Simulation summary

Ga5Mg6N (R-3c) by WC (remark: doubtful: it includes the strain energy of another functional's geometry) -> energy of formation -0.28 eV per atom
Ta2NbW5 (P2/m) by DFT (PBEsol) -> energy of formation -0.07 eV per atom
Ge3NiPt2Ti2Zr (Cm) by DFT (PBEsol) -> energy of formation -0.86 eV per atom
MgPtSn (P-62m) by DFT (LDA) (remark: doubtful: it includes the strain energy of another functional's geometry) -> energy of formation -0.64 eV per atom
HfMgZnZr (P4mm) by DFT (r2SCAN) -> energy of formation -0.10 eV per atom
AsN2S2Y6 (C2/m) by MS-B86bl (remark: doubtful: it includes the strain energy of another functional's geometry) -> energy of formation -1.58 eV per atom
La8Ag2Al (C2/m) by SevenNet-0 (machine-learned potential) -> energy of formation -0.15 eV per atom
Si3Ge2Sn (Cm) by vdW-DF2 (remark: doubtful: it includes the strain energy of another functional's geometry) -> energy of formation 0.14 eV per atom
ZrTiZn4Al10 (P-1) by BEEF-vdW (remark: doubtful: it includes the strain energy of another functional's geometry) -> energy of formation -0.16 eV per atom
CrMn4Ti3 (Im-3m) by DFT (r2SCAN) (remark: doubtful) -> energy of formation 0.06 eV per atom
In2S3Sb2Te3 (R3m) by rVV10 -> energy of formation -0.34 eV per atom
Au3Ga2Y (C2/m) by TM (remark: doubtful: it includes the strain energy of another functional's geometry) -> energy of formation -0.53 eV per atom
Ru3Sc2Si3Ti (Amm2) by vdW-DF3-opt2 (remark: doubtful: it includes the strain energy of another functional's geometry) -> energy of formation -0.90 eV per atom
Bi2MnTi4 (I4/mcm) by DFT (PBEsol) -> energy of formation -0.33 eV per atom
HgZn2SSe2 (I-4m2) by SevenNet-l3i5 (machine-learned potential) -> energy of formation -0.54 eV per atom
O4WY (Cmmm) by DFT (PBEsol) -> energy of formation -2.66 eV per atom
Ge2S6Te (C2/m) by DFT (LDA) (remark: doubtful: it includes the strain energy of another functional's geometry) -> energy of formation -0.23 eV per atom
Pb4Se5Sn (Immm) by PET-OMat-S (machine-learned potential) -> energy of formation -0.54 eV per atom
CaO3Pd (P6_322) by hybrid DFT (HSE06) -> energy of formation -1.47 eV per atom
Ba2MoO4 (I4/mmm) by DFT (r2SCAN) -> energy of formation -2.67 eV per atom
BiCuSr (P6_3/mmc) by MACE-MPA-0 (machine-learned potential) -> energy of formation -0.53 eV per atom
HNSr (Pnma) by DFT (PBEsol) -> energy of formation -0.77 eV per atom
Al5Ni4Ru (P4/m) by MACE-MPA-0 (machine-learned potential) -> energy of formation -0.67 eV per atom
Co2Cu3Ni6Ru4 (C2/m) by hybrid DFT (HSE06) (remark: doubtful) -> energy of formation 0.04 eV per atom